Simulation summary

1. MAX-phase V₂GaC(101̄0)/zinc-blende ZnTe(110) interface: r2SCAN+rVV10 (remark: this method failed a lab check: work of separation) work of separation 0.677 J/m²
2. TiO₂(100) (P4₂/mnm)/cubic ZnSe(100) interface: r2SCAN+rVV10 work of separation 0.277 J/m², shortest distance across 2.09 Å, interface dipole -0.151 eV
3. rhombohedral KPrO₂(101̄4)/cubic SrTe(100) interface: r2SCAN+rVV10 work of separation 0.481 J/m², shortest distance across 2.40 Å, interface dipole -1.18 eV
4. cubic ScAs(100)/tetragonal Sr₂TiO₄(001) interface: r2SCAN+rVV10 (remark: this method failed a lab check: work of separation) work of separation 1.58 J/m²
5. rock-salt MgO(100)/cubic IrP₃(100) interface: r2SCAN+rVV10 work of separation 0.393 J/m², shortest distance across 2.99 Å, interface dipole -0.508 eV
6. tetragonal Cu₂S(100)/cubic CdTe(110) interface: r2SCAN+rVV10 work of separation 0.305 J/m², shortest distance across 2.58 Å, interface dipole 0.159 eV
7. orthorhombic Ca₂Sn(100)/cubic CaO(100) interface: r2SCAN+rVV10 work of separation 0.778 J/m², shortest distance across 2.31 Å, interface dipole 1.21 eV
8. cubic CdSe(100)/tetragonal Sr₃Ti₂O₇(001) interface: r2SCAN+rVV10 work of separation 0.676 J/m², shortest distance across 2.18 Å, interface dipole 2.04 eV